We ran DFT-PBEsol on OsSi2 (No. 225) (remark: without LO-TO splitting) and found that its highest zone-center phonon is 295 cm-1.

We ran PET-OMat-S+D3(BJ) (machine-learned potential) on S3Zr (No. 11) (+1% axial strain in the [100] direction) and found that its energy relative to the unstrained cell is 0.678 meV/atom and its uniaxial stress, positive in tension is 1.058 GPa.